First-principles data

Task: estimate the PBEsol result for PbMgSe2 (lead magnesium selenide) (space group R-3m, rhombohedral) (in the PbCdSe2 lattice).
Answer: average nearest-neighbour interatomic distance 2.875 Å and average distance from the Mg site to its 6 nearest neighbors 2.810 Å

Task: estimate the PBEsol result for LiCdAs (lithium cadmium arsenide) (space group F-43m, cubic) (in the LiZnAs lattice).
Answer: average nearest-neighbour interatomic distance 2.550 Å and average distance from the Cd site to its 4 nearest neighbors 2.550 Å